{"formula": "the reaction MoH2Cp2* + O* → MoH2(cyclo[CCHCHCHCH])(Cp)* + OH* on Mo(321)", "xc": "RPBE//rev-vdW-DF2", "remark": "a much lower path may exist", "ETS − EIS, with the reactants adsorbed separately as the initial state [eV]": 1.73}
{"formula": "surface step Ru(CH2CHCHCH2)(CO)3* + O* → Ru(CO)3* + CH2CHCHCH2O* on the (0001) face of ruthenium", "xc": "rev-vdW-DF2", "remark": "this method missed its lab check; the saddle is only one stage's, and another may be higher; a much lower path may exist; DFT didn't follow the whole path", "ETS − EIS, with the reactants adsorbed separately as the initial state [eV]": 2.70}